Computed values

silicon (001) (clean, 2x1 reconstruction), band of the Ge-N stretch of NH2 bonded to Ge (mixed with the wag of NH2 bonded to Ge; one mode per cell) at the reacting site after the step NH3(g) → NH2* + H* (at neighbouring atoms of two dimers in one row (bare Ge and bare Ge)), 2.4 nm² cell / r2SCAN+rVV10 (remark: not checked against measurements; the product may have lower forms) / IR intensity per cell with the field normal to the surface 46 km/mol
α-cristobalite SiO2(101) with 4.9 single silanols per nm², band of the bend of OH bonded to Si (mixed with the motion of the slab's own bonds; Si-O stretch of OH bonded to Si; the lower in wavenumber of 2 such; one mode per cell) at the reacting site after the step Mg-O-H* + HfCl4 → Mg-O-HfCl3* + HCl (earlier: MgCp2 binds at O-H and loses Cp as CpH, then H2O replaces the grafted group's Cp with OH, releasing CpH), 1.6 nm² cell / PBEsol (remark: not checked against measurements; the product may have lower forms; less sure, as it couples to atoms that were held; rough, from few k-points) / infrared intensity per cell, sum of the two in-plane polarizations 250 km/mol